At the r2SCAN level, monoclinic Sc6C2NS2 (C2/m) shows an elastic stiffness C11 of 255 GPa, an elastic stiffness C12 of 65.2 GPa, an elastic stiffness C13 of 62.3 GPa, an elastic stiffness C22 of 251 GPa, an elastic stiffness C23 of 56.9 GPa and an elastic stiffness C33 of 212 GPa. According to r2SCAN+rVV10, orthorhombic Sc3SbTe2 (Immm) has an elastic stiffness C11 of 114 GPa, an elastic stiffness C12 of 23.4 GPa, an elastic stiffness C13 of 65.9 GPa, an elastic stiffness C22 of 172 GPa, an elastic stiffness C23 of 24.5 GPa and an elastic stiffness C33 of 111 GPa. At the r2SCAN level, hexagonal iridium boride IrB (P63/mmc) shows an elastic stiffness C11 of 552 GPa, an elastic stiffness C12 of 249 GPa, an elastic stiffness C13 of 278 GPa, an elastic stiffness C33 of 364 GPa and an elastic stiffness C44 of 177 GPa. According to r2SCAN, orthorhombic Ge(PO4)F (Pnma) has an elastic stiffness C11 of 237 GPa, an elastic stiffness C12 of 45.8 GPa, an elastic stiffness C13 of 38.2 GPa, an elastic stiffness C22 of 385 GPa, an elastic stiffness C23 of 61.1 GPa and an elastic stiffness C33 of 105 GPa. At the r2SCAN level, ScCu5Ga7 (Imm2) shows an elastic stiffness C11 of 175 GPa, an elastic stiffness C12 of 77.3 GPa, an elastic stiffness C13 of 66.8 GPa, an elastic stiffness C22 of 165 GPa, an elastic stiffness C23 of 82.3 GPa and an elastic stiffness C33 of 224 GPa. According to r2SCAN, BiAuOSe (P21) has an elastic stiffness C46 of -1.6 GPa. At the r2SCAN+U+rVV10 level, triclinic C7H10CoN2O11 (P-1) shows an elastic stiffness C24 of -7.2 GPa, an elastic stiffness C25 of -3.4 GPa, an elastic stiffness C26 of 10.6 GPa, an elastic stiffness C34 of -0.4 GPa, an elastic stiffness C35 of -0.8 GPa and an elastic stiffness C36 of 3.4 GPa. According to r2SCAN, orthorhombic Cu2Au6Al intermetallic (Fmmm) has an elastic stiffness C11 of 182 GPa, an elastic stiffness C12 of 138 GPa, an elastic stiffness C13 of 127 GPa, an elastic stiffness C22 of 154 GPa, an elastic stiffness C23 of 144 GPa and an elastic stiffness C33 of 185 GPa. At the r2SCAN level, orthorhombic zirconium palladium nitride Zr2PdN (Cmcm) shows an elastic stiffness C44 of 49.1 GPa, an elastic stiffness C55 of 90.1 GPa and an elastic stiffness C66 of 45.2 GPa. At the r2SCAN level, orthorhombic yttrium copper silicide YCu4Si2 (Cmmm) shows an elastic stiffness C11 of 234 GPa, an elastic stiffness C12 of 110 GPa, an elastic stiffness C13 of 46.1 GPa, an elastic stiffness C22 of 194 GPa, an elastic stiffness C23 of 106 GPa and an elastic stiffness C33 of 229 GPa. At the r2SCAN level, orthorhombic lanthanum platinum zinc silicide La3Pt2Zn2Si4 (Immm) shows an elastic stiffness C11 of 146 GPa, an elastic stiffness C12 of 64.1 GPa, an elastic stiffness C13 of 60.1 GPa, an elastic stiffness C22 of 185 GPa, an elastic stiffness C23 of 85.1 GPa and an elastic stiffness C33 of 182 GPa. At the r2SCAN level, hexagonal yttrium tantalum oxide YTa7O19 (P-6c2) shows an elastic stiffness C11 of 282 GPa, an elastic stiffness C12 of 234 GPa, an elastic stiffness C13 of 98.0 GPa, an elastic stiffness C33 of 389 GPa and an elastic stiffness C44 of 77.1 GPa. At the r2SCAN level, Ti2MoGa (P4/mmm) shows an elastic stiffness C11 of 249 GPa, an elastic stiffness C12 of 116 GPa, an elastic stiffness C13 of 100 GPa, an elastic stiffness C33 of 229 GPa, an elastic stiffness C44 of 53.9 GPa and an elastic stiffness C66 of 66.4 GPa. According to r2SCAN, Pd2AgAu3 (Fddd) has an elastic stiffness C44 of 54.6 GPa, an elastic stiffness C55 of 22.6 GPa and an elastic stiffness C66 of 54.4 GPa. According to r2SCAN+U, rhombohedral SrFeSn(PO4)3 (R-3) has an elastic stiffness C15 of 5.0 GPa. According to r2SCAN, orthorhombic La4Pd3Cu intermetallic (Pmm2) has an elastic stiffness C11 of 84.3 GPa, an elastic stiffness C12 of 50.2 GPa, an elastic stiffness C13 of 53.5 GPa, an elastic stiffness C22 of 83.6 GPa, an elastic stiffness C23 of 63.2 GPa and an elastic stiffness C33 of 73.9 GPa. According to r2SCAN, monoclinic Sc2Pd3Au2 intermetallic (C2/m) has an elastic stiffness C11 of 215 GPa, an elastic stiffness C12 of 124 GPa, an elastic stiffness C13 of 99.8 GPa, an elastic stiffness C22 of 188 GPa, an elastic stiffness C23 of 125 GPa and an elastic stiffness C33 of 190 GPa. According to r2SCAN+rVV10, monoclinic C10H7N5O2 (Cc) has an elastic stiffness C44 of 13.3 GPa, an elastic stiffness C55 of 6.5 GPa, an elastic stiffness C66 of 6.2 GPa, an elastic stiffness C15 of 0.7 GPa, an elastic stiffness C25 of 4.6 GPa and an elastic stiffness C35 of 4.6 GPa. According to r2SCAN, orthorhombic tantalum platinum nitride Ta3PtN (Cmcm) has an elastic stiffness C44 of 12.5 GPa, an elastic stiffness C55 of 97.6 GPa and an elastic stiffness C66 of 140 GPa. At the r2SCAN level, monoclinic Sc6SiS5 (C2/m) shows an elastic stiffness C44 of 78.8 GPa, an elastic stiffness C55 of 79.4 GPa, an elastic stiffness C66 of 62.8 GPa, an elastic stiffness C15 of -22.8 GPa, an elastic stiffness C25 of 22.7 GPa and an elastic stiffness C35 of 0.7 GPa. At the r2SCAN level, monoclinic K4Mo2O6S2·3H2O (C2/c) shows an elastic stiffness C46 of 0.4 GPa. At the r2SCAN+U level, triclinic manganese titanium oxide Mn3TiO6 (P1) shows an elastic stiffness C44 of 65.3 GPa, an elastic stiffness C55 of 66.3 GPa, an elastic stiffness C66 of 72.5 GPa, an elastic stiffness C14 of -4.9 GPa, an elastic stiffness C15 of 1.8 GPa and an elastic stiffness C16 of -29.2 GPa. At the r2SCAN level, monoclinic BiAuOS (P21) shows an elastic stiffness C46 of -2.7 GPa. According to r2SCAN, Mg2In (Immm) has an elastic stiffness C11 of 72.4 GPa, an elastic stiffness C12 of 27.8 GPa, an elastic stiffness C13 of 32.9 GPa, an elastic stiffness C22 of 84.9 GPa, an elastic stiffness C23 of 27.4 GPa and an elastic stiffness C33 of 77.3 GPa.